First-principles data

Si-Ge bond breaking by HF2⁻(aq) in SiGe modeled as a Si(SiH3)2(OH)-GeH3 cluster, 3 further explicit waters, etchant at 1 mol/L, associative path by ωB97M-V/SMD//B3LYP-D4 (remark: this method missed its lab check; ωB97M-V's barriers for Ge and SiGe are far above those from measured etch rates) → contribution of the gas-phase electronic energy to Δ‡G at T = 25 °C -105.9 kJ mol⁻¹, implicit solvation contribution to the free energy barrier at 25 °C 91.7 kJ mol⁻¹, ΔZPE term of the free-energy barrier ΔG‡ at 25 °C 6.7 kJ mol⁻¹, thermal enthalpy term ΔH‡_therm of the Gibbs energy of activation at 25 °C -1.6 kJ mol⁻¹, -TΔS term in the Gibbs free energy barrier at 25 °C 58.3 kJ mol⁻¹
reaction of H3O⁺(aq) with the MoO3 model cluster MoO2(OH)-OMoO2OH that hydrolyzes the Mo–O bond, 1 further explicit water, etchant at 1 mol/L, hydrolysis by ωB97M-V/SMD//B3LYP-D4 (remark: this method missed its lab check; rough, as its top isn't a saddle; the metal has fewer neighbors than in many solids, so may react far more easily than its film; the metal may hold too few waters; with so few waters the barrier may be far off; ωB97M-V's barriers on metals are below measured ones; forms with a further bridge, which can be much lower, were left out) → contribution of the gas-phase electronic energy to Δ‡G at T = 25 °C -34.3 kJ mol⁻¹, implicit solvation contribution to the free energy barrier at 25 °C 23.7 kJ mol⁻¹, ΔZPE term of the free-energy barrier ΔG‡ at 25 °C 15.3 kJ mol⁻¹, thermal enthalpy term ΔH‡_therm of the Gibbs energy of activation at 25 °C -2.6 kJ mol⁻¹, -TΔS term in the Gibbs free energy barrier at 25 °C 51.9 kJ mol⁻¹
aqueous oxidation of the Si-H bond of SiH-H on an edge of a ten-atom cage cut from silicon and capped with H, as on a (100) face (a cluster model of silicon) by H2SO5, 3 further explicit waters, etchant at 1 mol/L, its parts already together, one-step oxidation by ωB97M-V/SMD//B3LYP-D4 (remark: this method missed its lab check; B3LYP-D4 and ωB97M-V disagree, so the saddle may be misplaced; probably too high, as this functional overestimates saddles with a long O-O bond) → contribution of the gas-phase electronic energy to Δ‡G at T = 25 °C 133.1 kJ mol⁻¹, implicit solvation contribution to the free energy barrier at 25 °C -36.7 kJ mol⁻¹, ΔZPE term of the free-energy barrier ΔG‡ at 25 °C -8.9 kJ mol⁻¹, thermal enthalpy term ΔH‡_therm of the Gibbs energy of activation at 25 °C 3.8 kJ mol⁻¹, -TΔS term in the Gibbs free energy barrier at 25 °C 48.6 kJ mol⁻¹
aqueous H2O2 oxidizing the Si-Si bond of the silicon model cluster SiH3-SiH3, 6 further explicit waters, etchant at 1 mol/L, multistep oxidation by ωB97M-V/SMD//B3LYP-D4 (remark: this method missed its lab check) → contribution of the gas-phase electronic energy to Δ‡G at T = 25 °C 107.6 kJ mol⁻¹, implicit solvation contribution to the free energy barrier at 25 °C -24.6 kJ mol⁻¹, ΔZPE term of the free-energy barrier ΔG‡ at 25 °C -1.5 kJ mol⁻¹, thermal enthalpy term ΔH‡_therm of the Gibbs energy of activation at 25 °C -0.6 kJ mol⁻¹, -TΔS term in the Gibbs free energy barrier at 25 °C 48.5 kJ mol⁻¹
Si-O bond breaking by H2F3⁻(aq) in SiO2 modeled as a Si(OSiH3)(OH)F-OSiH3 cluster, 3 further explicit waters, etchant at 1 mol/L, associative path by ωB97M-V/SMD//B3LYP-D4 (remark: this method missed its lab check) → contribution of the gas-phase electronic energy to Δ‡G at T = 25 °C -97.9 kJ mol⁻¹, implicit solvation contribution to the free energy barrier at 25 °C 56.6 kJ mol⁻¹, ΔZPE term of the free-energy barrier ΔG‡ at 25 °C 15.1 kJ mol⁻¹, thermal enthalpy term ΔH‡_therm of the Gibbs energy of activation at 25 °C -2.4 kJ mol⁻¹, -TΔS term in the Gibbs free energy barrier at 25 °C 63.5 kJ mol⁻¹
aqueous cleavage of the Si-Si bond of Si(NH2)3-SiH3 (a cluster model of silicon-rich nitride) by water, 3 further explicit waters, in pure water, associative path by ωB97M-V/SMD//B3LYP-D4 (remark: this method missed its lab check) → contribution of the gas-phase electronic energy to Δ‡G at T = 25 °C 59.3 kJ mol⁻¹, implicit solvation contribution to the free energy barrier at 25 °C -38.9 kJ mol⁻¹, ΔZPE term of the free-energy barrier ΔG‡ at 25 °C 7.4 kJ mol⁻¹, thermal enthalpy term ΔH‡_therm of the Gibbs energy of activation at 25 °C -1.6 kJ mol⁻¹, -TΔS term in the Gibbs free energy barrier at 25 °C 46.8 kJ mol⁻¹
aqueous cleavage of the Si-O bond of SiF-O at a corner of the cube Si8O12, whose other corners bear H (a cluster model of SiO2) by HF, 3 further explicit waters, etchant at 1 mol/L, associative path by ωB97M-V/SMD//B3LYP-D4 (remark: this method missed its lab check) → contribution of the gas-phase electronic energy to Δ‡G at T = 25 °C 31.9 kJ mol⁻¹, implicit solvation contribution to the free energy barrier at 25 °C -29.8 kJ mol⁻¹, ΔZPE term of the free-energy barrier ΔG‡ at 25 °C 7.0 kJ mol⁻¹, thermal enthalpy term ΔH‡_therm of the Gibbs energy of activation at 25 °C -0.8 kJ mol⁻¹, -TΔS term in the Gibbs free energy barrier at 25 °C 56.1 kJ mol⁻¹
the aqueous cleavage of the Si-Ge bond of Si(GeH3)3-GeH3 (a cluster model of SiGe) by water (helped by NH3), 3 further explicit waters, etchant at 1 mol/L, associative path by ωB97M-V/SMD//B3LYP-D4 (remark: this method missed its lab check; ωB97M-V's barriers for Ge and SiGe are far above those from measured etch rates) → contribution of the gas-phase electronic energy to Δ‡G at T = 25 °C 67.9 kJ mol⁻¹, implicit solvation contribution to the free energy barrier at 25 °C -37.9 kJ mol⁻¹, ΔZPE term of the free-energy barrier ΔG‡ at 25 °C 4.8 kJ mol⁻¹, thermal enthalpy term ΔH‡_therm of the Gibbs energy of activation at 25 °C -0.1 kJ mol⁻¹, -TΔS term in the Gibbs free energy barrier at 25 °C 56.1 kJ mol⁻¹
Si-O bond breaking by OH⁻(aq) in SiO2 modeled as a Si(OSiH3)F2-OSiH3 cluster, no further explicit waters, etchant at 1 mol/L, associative path by ωB97M-V/SMD//B3LYP-D4 (remark: this method missed its lab check; with so few waters the barrier may be far off) → contribution of the gas-phase electronic energy to Δ‡G at T = 25 °C 42.0 kJ mol⁻¹, implicit solvation contribution to the free energy barrier at 25 °C 34.9 kJ mol⁻¹, ΔZPE term of the free-energy barrier ΔG‡ at 25 °C -4.6 kJ mol⁻¹, thermal enthalpy term ΔH‡_therm of the Gibbs energy of activation at 25 °C -0.5 kJ mol⁻¹, -TΔS term in the Gibbs free energy barrier at 25 °C -0.1 kJ mol⁻¹
Si-Si cleavage by HF2⁻(aq) in SiGe modeled as the Si(OH)3-Si(GeH3)3 cluster, 3 further explicit waters, etchant at 1 mol/L, associative path by ωB97M-V/SMD//B3LYP-D4 (remark: this method missed its lab check) → contribution of the gas-phase electronic energy to Δ‡G at T = 25 °C -105.9 kJ mol⁻¹, implicit solvation contribution to the free energy barrier at 25 °C 79.6 kJ mol⁻¹, ΔZPE term of the free-energy barrier ΔG‡ at 25 °C 15.8 kJ mol⁻¹, thermal enthalpy term ΔH‡_therm of the Gibbs energy of activation at 25 °C -2.9 kJ mol⁻¹, -TΔS term in the Gibbs free energy barrier at 25 °C 62.3 kJ mol⁻¹
neutral aqueous hydrolysis of TaO(OH)2–OTaO(OH)2 (a cluster mimicking Ta2O5) at the Ta–O bond, 6 further explicit waters, in pure water, hydrolysis by ωB97M-V/SMD//B3LYP-D4 (remark: this method missed its lab check; the metal has fewer neighbors than in many solids, so may react far more easily than its film; the metal may hold too few waters; ωB97M-V's barriers on metals are below measured ones; forms with a further bridge, which can be much lower, were left out) → contribution of the gas-phase electronic energy to Δ‡G at T = 25 °C 101.1 kJ mol⁻¹, implicit solvation contribution to the free energy barrier at 25 °C -32.5 kJ mol⁻¹, ΔZPE term of the free-energy barrier ΔG‡ at 25 °C -1.2 kJ mol⁻¹, thermal enthalpy term ΔH‡_therm of the Gibbs energy of activation at 25 °C -1.7 kJ mol⁻¹, -TΔS term in the Gibbs free energy barrier at 25 °C 2.2 kJ mol⁻¹
oxidation of the Si–Si bond in the silicon cluster model SiF3-SiH2SiH3 by HO2⁻ in aqueous solution, 3 further explicit waters, etchant at 1 mol/L, multistep oxidation by ωB97M-V/SMD//B3LYP-D4 (remark: this method missed its lab check; another path, with a much lower barrier, may be taken instead) → contribution of the gas-phase electronic energy to Δ‡G at T = 25 °C 138.5 kJ mol⁻¹, implicit solvation contribution to the free energy barrier at 25 °C -66.0 kJ mol⁻¹, ΔZPE term of the free-energy barrier ΔG‡ at 25 °C -14.3 kJ mol⁻¹, thermal enthalpy term ΔH‡_therm of the Gibbs energy of activation at 25 °C -5.1 kJ mol⁻¹, -TΔS term in the Gibbs free energy barrier at 25 °C 11.5 kJ mol⁻¹
acid-mediated (H3O⁺) hydrolytic scission of the Si–O bond in aqueous SiF3-OAl(OH)2(H2O) (a molecular model of aluminum silicate), 3 further explicit waters, etchant at 1 mol/L, associative path by ωB97M-V/SMD//B3LYP-D4 (remark: this method missed its lab check; the metal has fewer neighbors than in many solids, so may react far more easily than its film; the metal may hold too few waters; forms with a further bridge, which can be much lower, were left out) → contribution of the gas-phase electronic energy to Δ‡G at T = 25 °C 167.9 kJ mol⁻¹, implicit solvation contribution to the free energy barrier at 25 °C -121.4 kJ mol⁻¹, ΔZPE term of the free-energy barrier ΔG‡ at 25 °C -8.2 kJ mol⁻¹, thermal enthalpy term ΔH‡_therm of the Gibbs energy of activation at 25 °C -3.2 kJ mol⁻¹, -TΔS term in the Gibbs free energy barrier at 25 °C 6.7 kJ mol⁻¹
aq. Br2 oxidation of GaCl2(H2O)-NH2 (Ga-N bond, GaN cluster model), 3 further explicit waters, etchant at 1 mol/L, multistep oxidation by ωB97M-V/SMD//B3LYP-D4 (remark: this method missed its lab check; a lower path may exist; rough, as its top isn't a saddle; the metal has fewer neighbors than in many solids, so may react far more easily than its film; the metal may hold too few waters; ωB97M-V's barriers on metals are below measured ones) → contribution of the gas-phase electronic energy to Δ‡G at T = 25 °C -42.1 kJ mol⁻¹, implicit solvation contribution to the free energy barrier at 25 °C 83.0 kJ mol⁻¹, ΔZPE term of the free-energy barrier ΔG‡ at 25 °C -4.0 kJ mol⁻¹, thermal enthalpy term ΔH‡_therm of the Gibbs energy of activation at 25 °C 2.8 kJ mol⁻¹, -TΔS term in the Gibbs free energy barrier at 25 °C 47.6 kJ mol⁻¹
Sc–O bond cleavage in ScCl2(H2O)-OSc(OH)2(H2O) (a cluster model of Sc2O3) by HF together with H3O⁺ in aqueous solution, 3 further explicit waters, etchant at 1 mol/L, its parts already together, a path on which the metal first binds the new group by ωB97M-V/SMD//B3LYP-D4 (remark: this method missed its lab check; the metal has fewer neighbors than in many solids, so may react far more easily than its film; the metal may hold too few waters; ωB97M-V's barriers on metals are below measured ones; forms with a further bridge, which can be much lower, were left out) → contribution of the gas-phase electronic energy to Δ‡G at T = 25 °C 56.0 kJ mol⁻¹, implicit solvation contribution to the free energy barrier at 25 °C -1.7 kJ mol⁻¹, ΔZPE term of the free-energy barrier ΔG‡ at 25 °C -8.6 kJ mol⁻¹, thermal enthalpy term ΔH‡_therm of the Gibbs energy of activation at 25 °C 0.6 kJ mol⁻¹, -TΔS term in the Gibbs free energy barrier at 25 °C -1.9 kJ mol⁻¹
the aqueous oxidation of the Si-H bond of Si(SiH3)3-H (a cluster model of silicon) by HO2⁻, 6 further explicit waters, etchant at 1 mol/L, one-step oxidation by ωB97M-V/SMD//B3LYP-D4 (remark: this method missed its lab check; probably too high, as this functional overestimates saddles with a long O-O bond) → contribution of the gas-phase electronic energy to Δ‡G at T = 25 °C -39.5 kJ mol⁻¹, implicit solvation contribution to the free energy barrier at 25 °C 85.3 kJ mol⁻¹, ΔZPE term of the free-energy barrier ΔG‡ at 25 °C 4.2 kJ mol⁻¹, thermal enthalpy term ΔH‡_therm of the Gibbs energy of activation at 25 °C 2.1 kJ mol⁻¹, -TΔS term in the Gibbs free energy barrier at 25 °C 49.9 kJ mol⁻¹